Simulation summary

Crystal & Symmetry & System & Functional & Remark & Result \\
\hline
PtSi (platinum silicide) & Pnma & freestanding 0.64-nm-diameter nanowire oriented along the [100] direction, 12 atoms per unit cell, composition Pt₆Si₆ & DFT-r2SCAN & - & fraction of bulk bonds broken in the ideal cut (bond cutoff 2.9 Å) 33 %; fraction of undercoordinated atoms in the ideal bulk-cut structure 92 % \\
the reaction Mo(PF3)4* → Mo(PF3)3* + PF3* on Si-terminated hexagonal MoSi2(10-11) & - & - & rev-vdW-DF2 & this method puts whole depositions too far uphill & energy of reaction with all species adsorbed separately -1.51 eV \\